| compound | case | theory | remark | H<sub>2</sub>O displacement along the outward normal at t = 17.8 fs [Å] | H<sub>2</sub>O displacement along the outward normal at t = 37.3 fs [Å] | H<sub>2</sub>O displacement along the outward normal at t = 61.3 fs [Å] | H<sub>2</sub>O displacement along the outward normal at t = 88.3 fs [Å] |
|---|---|---|---|---|---|---|---|
| (0001) surface of α-quartz SiO<sub>2</sub> bearing 9.7 geminal silanols per nm², with 0.7 HF per nm² added | recoil ejection of H2O from the surface, H<sub>2</sub>O with no covalent bonds to the surface and its O 0.68 Å below the highest atom, kicked as a whole along the outward normal with 0.7894 eV, 1.44 nm² cell, 0 K, single trajectory | r2SCAN molecular dynamics | may be off, as the trajectory didn't conserve energy well | 0.51 | 1.00 | 1.52 | 2.01 |